With DFT (r2SCAN), we obtain for S3SeSn2 (No. 46) (-3% biaxial strain in the (001) plane) a volume of 23.5 Å³ per atom. Calculations on AlTiW2 (No. 131) with TM yield a density of states within about 0.2 eV of the Fermi level of 1.063 states/eV per atom. Calculations on AuCoRh2 (No. 119) with rMS-RPBEl yield a net moment of 0.98 μB per atom. Calculations on Si3GeO8 (P1) with DFT (r2SCAN) yield a mean electronic relative permittivity of 2.246 and a long-wavelength refractive index (mean over directions) of 1.498. With PBEsol+DMFT, we obtain for HfNb2MoO6 (R3) (on the lattice of HfV2MoO6) a largest lasting moment of a d shell in the paramagnet of 0.555 μB, a largest instantaneous moment of a d shell of 1.625 μB and a mass enhancement of the quasiparticles of 1.407. Calculations on CsRbTeF6 (P3) (-0.5% biaxial strain in the (0001) plane) with DFT (PBEsol) (remark: without LO-TO splitting) yield a top optical phonon of 505 cm⁻¹. Calculations on Zn7Al (Fm-3m) with DFT (r2SCAN) yield an energy of formation of 0.04 eV per atom. With WC, we obtain for Cs3AuBr2 (I4/mmm) a hole mass (harmonic mean over directions) of 0.975 m_e. Calculations on AgBiO2 (No. 11) with DFT (r2SCAN) yield an energy of formation of -0.85 eV per atom. With DFT (r2SCAN), we obtain for Cd2Hg3Se8Zn3 (No. 156) a density of 6.425 g/cm³, a mean distance to the nearest neighbour of 2.548 Å, a lattice constant a of 4.206 Å, a lattice constant c of 27.91 Å and a mean distance from the Se site to its 4 nearest neighbours of 2.593 Å. With HSE06+BSE, we obtain for Al2O4Pb (No. 182) a binding energy of the lowest direct exciton of 0.627 eV, an energy of the lowest bright exciton of 3.940 eV and a refractive index at 589 nm with excitons of 2.177. When Al2O4Pb (phase not stated) is measured, the refractive index is 1.91 (at 589 nm, middle principal value). With DFT (PBEsol), we obtain for AlSi2Y2 (No. 71) (-0.5% biaxial strain in the (001) plane) (remark: without LO-TO splitting) a top optical phonon of 381 cm⁻¹.